DFT results

Ta-Pd-In compound TaPd2In (P4/mmm, #123) / DFT-PBEsol / elastic Debye temperature 276.9 K
Hf-Ag-Cu-In compound HfAgCuIn (F-43m, #216) / DFT-PBEsol / elastic Debye temperature 237.7 K
Sc-Rh-Cu-Al compound ScRhCuAl (F-43m, #216) / DFT-PBEsol / elastic Debye temperature 371.0 K
Sr-Cd-Bi compound SrCd2Bi2 (P-3m1, #164) / HSE12s / elastic Debye temperature 161.3 K
In3GaPSb3 (Pm, #6) / SevenNet-l3i5 (machine-learned potential) / elastic Debye temperature 185.5 K
MgHfNiZn (F-43m) / DFT-PBEsol / elastic Debye temperature 331.1 K
Hf-Pd-Ga compound HfPdGa (P-6m2, #187) / DFT-PBEsol / elastic Debye temperature 292.9 K
RbVOCl4 (C2, #5) / SOGGA / elastic Debye temperature 147.6 K